Calculated properties

SCAN run on LiCl (11-20) surface in P6_3/mmc, 10.6 Å film (remark: doubtful: it includes the strain energy of another functional's geometry) finished: surface energy per unit area = 0.3 J/m²
PBEsol run on Ca3Cu4Ga4 (001) surface in I-43m, 11.1 Å film finished: surface energy per unit area = 1.3 J/m²
HSE06 run on Hf6FeNi (100) surface in I4/mmm, 11.2 Å film (remark: doubtful: it includes the strain energy of another functional's geometry) finished: surface energy per unit area = 1.8 J/m²
r2SCAN run on PtNi2Si3 (11-20) surface in R3m, 3.7 Å film (remark: doubtful: the cells may differ in a second way, such as a distortion that only some of them made, so their differences needn't come from the stated change) finished: surface energy per unit area = 1.5 J/m²
PBEsol run on Ca2MnBiO6 (010) surface in C2/m, 5.6 Å film (remark: not the ground state) finished: surface energy per unit area = 0.5 J/m²
r2SCAN run on Mg2HgZnTe4 in P3m1, (11-20) surface, 11.2 Å film finished: surface energy per unit area = 0.2 J/m²
HSE06 run on tetragonal CePdAl3 (100) surface, 4.3 Å film (remark: doubtful: it includes the strain energy of another functional's geometry) finished: surface energy per unit area = 1.5 J/m²
MACE-MPA-0 (machine-learned potential) run on Mn4AuC2As (11-20) surface in P-6m2, 7.4 Å film finished: surface energy per unit area = 1.5 J/m²
SevenNet-0 (machine-learned potential) run on MoRu2Ni2 (110) surface in I4mm, 5.5 Å film finished: surface energy per unit area = 2.6 J/m²
AM05 run on Ca2AgCu2 (010) surface in C2/c, 11.1 Å film (remark: doubtful: it includes the strain energy of another functional's geometry) finished: surface energy per unit area = 1.0 J/m²
r2SCAN run on NiCu2Al2 (010) surface in Cm, 7.1 Å film finished: surface energy per unit area = 1.9 J/m²
N12-SX run on Rb2HfCl6 (0001) surface in R-3, 11.6 Å film (remark: doubtful: it includes the strain energy of another functional's geometry) finished: surface energy per unit area = 0.1 J/m²